When a Ga atom (bonded to 4 O; 3.78 Å from the defect) at interstitial H (charge +1; as a hydroxyl; nearest metals In at 2.5 Å, In at 2.6 Å, In at 2.7 Å, Zn at 2.9 Å and Ga at 3.2 Å) in amorphous InGaZnO4 with a low mass density of 4.75 g cm⁻³ is calculated with LAK on r2SCAN geometries (remark: such values missed their lab check; a learned potential made the glass; the sign means little, as η is near 1), the ⁷¹Ga quadrupolar coupling constant C_Q is 18.9 MHz.